Calculated properties

InGaZnO4 (amorphous, low density, 5.53 g/cm³), O atom (bonded to 2 In and 2 Zn; 3.46 Å from the defect) at interstitial H (charge -1; as a hydroxyl; nearest metals Ga at 2.4 Å, Zn at 2.5 Å, In at 3.1 Å, Ga at 3.4 Å and Zn at 3.6 Å) by HSE06 on r2SCAN geometries (remark: such values missed their lab check; a learned potential made the glass; metals trap two of the electrons, and in HSE06 such forms are almost never as stable as charge +1; includes a lasting rearrangement of the glass) → oxygen-17 quadrupolar coupling C_Q 2.38 MHz